Computed values

Q: What does r2SCAN+rVV10 give for neutral antisite Pb on the Ge sublattice in rhombohedral PbGe2Br6 (R-3m) (calculated in a cell of 36 atoms) (remark: doubtful: the cells may differ in a second way, such as a distortion that only some of them made, so their differences needn't come from the stated change)?
A: The calculated largest eigenvalue gap in the neighborhood of the Fermi level is 2.439 eV and the calculated energy of the lowest unoccupied state relative to the highest occupied state is 2.439 eV.

Task: estimate the OFR2 result for tetragonal Ti4RuPd (P4/mmm) (remark: doubtful: it includes the strain energy of another functional's geometry).
Answer: formation energy from the elements -0.5 eV atom⁻¹

Q: What does PET-OMAD-S (machine-learned potential) give for neutral antisite Nb on the Ta sublattice (site 2 of 2) in rhombohedral V2NbTa2C5 (R3m) (pure-element reservoirs, 40-atom supercell)?
A: The formation energy E_f is 0.1 eV.

Task: estimate the r2SCAN result for a substitutional Pd impurity at the Ag site (site 6 of 6) in trigonal Ag2Cu (P3m1) (1 of 24 replaced).
Answer: substitution energy E_sub -0.5 eV

Task: estimate the HSE06 result for the (100) surface of Cs2CuAuI6 (I4/mmm) (8.1 Å film).
Answer: calculated E_g (direct) 1.886 eV

Q: What does BLYP give for a substitutional Sr impurity at the K site in rhombohedral K3B6O10Br (R3m) (1 of 6 replaced)?
A: The calculated largest eigenvalue gap in the neighborhood of the Fermi level is 4.165 eV and the calculated energy of the lowest unoccupied state relative to the highest occupied state is 0.776 eV.

Q: What does PBEsol give for a substitutional Ge impurity at the Ti site in cubic TiCu2Al (Fm-3m) (1 of 8 replaced)?
A: The substitution energy E_sub is 1.5 eV.

Q: What does PBEsol give for a substitutional Os impurity at the Fe site in cubic TiNbFe4 (F-43m) (1 of 16 replaced)?
A: The substitution energy E_sub is 0.1 eV.

Task: estimate the HSE06 result for neutral antisite Sn on the Pd sublattice in orthorhombic Sr5Pd2Sn (Fmmm) (pure-element reservoirs, 32-atom supercell) (remark: doubtful: it includes the strain energy of another functional's geometry).
Answer: formation energy E_f 0.0 eV

Task: estimate the optPBE-vdW result for a substitutional Cu impurity at the Mn site in tetragonal Ag2MnI4 (P-42m) (1 of 4 replaced) (remark: doubtful).
Answer: calculated largest eigenvalue gap in the neighborhood of the Fermi level 1.358 eV

Q: What does r2SCAN give for a neutral Be vacancy (site 2 of 3) in trigonal Be3HgZn2Te6 (P3m1) (calculated in a cell of 36 atoms)?
A: The mean outward relaxation of the nearest neighbours around the defect is -0.019 Å and the largest displacement of a host atom is 0.520 Å.

Task: estimate the HSE06 result for tetragonal SrTe2 (100) (I4/mcm) (slab thickness = 3.5 Å).
Answer: E_vac − E_VBM 5.0 eV